transition-state theory on optB88-vdW//r2SCAN+rVV10 (no better than guessing on published processes) run on clean ruthenium (0001) versus OH-terminated amorphous SiO2 (4.1 OH/nm²), initial uptake of RuO4 after the inhibitor 2,2,6,6-tetramethyl-3,5-heptanedione (enol) (100 Pa; a full layer wherever it stays), precursor partial pressure 10 Pa (remark: r2SCAN+rVV10 missed its lab check on sticking probabilities; first steps on ideal surfaces, not a film's selectivity; one patch of a glass that a learned potential made; the limits are for a further step that takes 1 s or no time; the slab has a lower form; this approach missed its lab check on selectivity; uptake on Ru(0001) is rough; uptake on SiO2 may be too low) finished: lower limit of log10 of the uptake rate on Ru(0001) over that on SiO2 (150 °C) = 10.1, lower limit of log10 of the uptake rate on Ru(0001) over that on SiO2 (250 °C) = 4.9, lower limit of log10 of the uptake rate on Ru(0001) over that on SiO2 (350 °C) = 4.7, upper limit of log10 of the uptake rate on Ru(0001) over that on SiO2 (150 °C) = 22.2, upper limit of log10 of the uptake rate on Ru(0001) over that on SiO2 (250 °C) = 7.4, upper limit of log10 of the uptake rate on Ru(0001) over that on SiO2 (350 °C) = 8.8